Calculated properties

[r2SCAN] LiCuInAlSe4 (I-4): calculated band gap = 1.40 eV
[r2SCAN] orthorhombic SnSi7 (Pmm2): lowest optical phonon at the zone centre (negative if imaginary) = 87.72 cm⁻¹, mean lattice thermal conductivity at 300 K = 45.22 W/(m K), mean lattice thermal conductivity at 300 K with a single isotope of each element = 49.10 W/(m K)
[HISS+SOC] orthorhombic Cs4AgI3 (Cmmm), at a pressure of 8 GPa: calculated smallest direct gap = 1.282 eV
[PBEsol+SOC] hexagonal Zr3Sn (P63/mmc): density of states within about 0.2 eV of the Fermi level = 0.858 states/eV per atom
[rMS-RPBEl] tetragonal Ba3Sr (I4/mmm): energy of formation = 0.02 eV/atom
[HSE06] WFe3 (Pm-3m) (remark: doubtful: the cell isn't fully relaxed): net moment = 2.17 μB/atom
[LAK] tetragonal Cu4InAu3Sn4 (I-42m): calculated band gap = 0.00 eV
[HISS] tetragonal VRuCu2 (P4/mmm): volume = 12.3 Å³/atom
[HSE06] Ba2N2F (C2/c), -1% biaxial strain in the (001) plane (remark: doubtful: a missing or small moment may come from starting with too little spin, or none): calculated band gap = 0.00 eV
[PBEsol+D3] Ag2CdPbS2Se2 (Fmm2), +1.2% shear strain between [100] and [010]: calculated band gap = 0.00 eV
[PBEsol] cubic K2CdZnF6 (Fm-3m) (remark: doubtful): hole mass (harmonic mean over directions) = 1.023 m_e
[optB88-vdW] rhombohedral CdGaSbTe (R3m) (remark: without LO-TO splitting): top optical phonon = 190 cm-1
[HSE06] YScAl2N4 (C2/m): calculated smallest direct gap = 2.837 eV
[HSE06+D3(BJ)] monoclinic Nb4S7Se (Cm): calculated band gap = 0.00 eV
[r2SCAN] tetragonal RuAuZn2 (P4/mmm): resistivity times mean free path, ρλ (in the basal plane) = 10.12 10⁻¹⁶ Ω m², resistivity times mean free path, ρλ (along c) = 20.36 10⁻¹⁶ Ω m²
[MACE-MPA-0 (machine-learned potential)] NbPt6Sn (P4/mmm): bulk modulus = 211 GPa